surface-hydroxylated m-ZrO2(-111) (4.5 OH_br/nm²), surface Zr atom (bonded to 6 O, and to N of the adsorbate; 1.5 Å below the adsorbate-free surface's top heavy atom) beside intact adsorbed SiMe3(NMe2), coverage 0.75 per nm² by HSE06 ΔSCF on r2SCAN+rVV10 geometries (remark: its lab check passed, but had no case like this; its calibration, in a metal, may not carry over; a bond of the surface opens; less sure for a transition metal in a compound) -> core-level Zr 3d5/2 binding energy (from the vacuum level of the adsorbate-free surface, calibrated to one measured line) 186.04 eV